DFT results

CdO in Fm-3m, (110) surface, 9.9 Å film; MACE-MPA-0 (machine-learned potential); E_surf: 1.09 J/m^2; vs experiment: CdO (Fm-3m): mean surface energy = 0.5 J/m² (rough surface enthalpy from heat of dissolution of powder, heat of solution calorimetry)
(110)-oriented Heusler LiPd2Ga surface, 10.5 Å thick film; LDA; work function Φ: 4.29 eV
(0001)-oriented hexagonal CrSn2 surface in P6222, 12.4 Å thick film; GGA-PBE; net magnetic moment μ: 1.03 Bohr magnetons per atom
LiNbO3-type MgSiO3, V_Si^{0}, 40 atoms/cell; r²SCAN; M_tot per cell: 4 μB; maximum atom-resolved spin moment: 0.496 μB
(11-20)-oriented trigonal MgZnO2 surface in P3m1, 9.9 Å thick film; PBE+D3(BJ) (remark: doubtful: it includes the strain energy of another functional's geometry); E_surf: 1.39 J/m^2
rhombohedral GeBi2Te4 in R3m, two-dimensional (2D) nanosheet, 1-layer; r2SCAN+rVV10; cleaving energy: 0.32 J/m^2
monoclinic BaS2 in C2/c; LDA; enthalpy of formation: -1.59 eV per atom
(110)-oriented monoclinic CoAl7 surface in P2/m, 12.1 Å thick film; GGA-PBEsol; avg. NN distance rNN: 2.567 angstrom; slab thickness d between the centres of the outermost atoms: 11.29 angstrom; min. internuclear distance: 2.403 angstrom
AgBiSCl2 in Cmcm, Ge substituting for Bi, 1 in 6; r2SCAN+D3(BJ); cell length a: 3.962 angstrom; cell parameter along the b axis: 13.36 angstrom; lattice parameter c: 8.800 angstrom; mean distance between the dopant and its 8 nearest neighbours: 2.986 angstrom; relative change in volume per atom: -1.825 %
monoclinic Ge5Si3C2 in Cm; SCAN (remark: doubtful: it includes the strain energy of another functional's geometry); enthalpy of formation: 0.35 eV per atom
rhombohedral KPt2S3 in R-3m, Se_S, 1 of 12 replaced; r²SCAN; substitutional energy: 0.16 eV
nevskite (BiSe) in P-3m1, S substituting for Se (site 2 of 3), 16.7% S; PBE+D3(BJ); cell length a: 4.196 angstrom; lattice parameter c: 22.60 angstrom; mean distance between the dopant and its 6 nearest neighbours: 2.982 angstrom; relative change in volume per atom: -1.475 %
orthorhombic MgGa2GeN4 in Pmm2, Mg_Ge^{0}, 32 atoms/cell; GGA-PBEsol; average outward displacement of the defect's nearest neighbors: 0.139 angstrom; max. displacement of host atoms: 0.168 angstrom
GaS, two-dimensional (2D) nanosheet; HSE06; calculated largest energy gap near the Fermi level: 3.588 eV; calculated E_gap (HOMO-LUMO): 3.588 eV
TiRu3O8 in Immm; r²SCAN (remark: doubtful: it includes the strain energy of another functional's geometry); enthalpy of formation: -1.69 eV per atom
Hf2MnCo in P4/mmm, (110) surface, 6.6 Å film; GGA-PBEsol (remark: doubtful); avg. NN distance rNN: 2.620 angstrom; slab thickness d between the centres of the outermost atoms: 4.403 angstrom; min. internuclear distance: 2.547 angstrom